DFT results

Formula	Space group	System	Functional	Remark	Surface energy per unit area [J/m^2]
(110) AsCaPt surface	#26	7.8 Å film	vdW-DF2	doubtful: it includes the strain energy of another functional's geometry	1.06
(11-20) BiInN₂Sc₄ surface	#187	8.2 Å film	DFT-r2SCAN	-	1.24
(100) BaCoSi₂ surface	#59	5.8 Å film	DFT-PBEsol	-	1.19
(11-20) ordered ZnSe₀.₆Te₀.₄ surface	#160	8.2 Å film	BLYP	doubtful: it includes the strain energy of another functional's geometry	0.11